Computed values

Be5 Mg1 Ni1 O8 (Immm) was studied in HSE12, where its highest zone-centre vibration of the computed cell equals 875.1 cm⁻¹.
Within SevenNet-0 (machine-learned potential), W6CoNi3Al6 (P-6) is found to have a highest zone-centre vibration of the computed cell of 345.1 cm⁻¹.
Ge6 S1 Se6 Sn2 Te1 (Imm2) was studied in PET-OMat-S (machine-learned potential), where its highest zone-centre vibration of the computed cell equals 220.2 cm⁻¹.
Within PET-OMAD-S+D3(BJ) (machine-learned potential), Ag1 Au2 Cu1 In4 Te8 (Amm2) is found to have a highest zone-centre vibration of the computed cell of 191.1 cm⁻¹ and an energy of mixing from AuCuIn2Te4 and AuAgIn2Te4 in the I-42m structure of 1.418 meV/atom.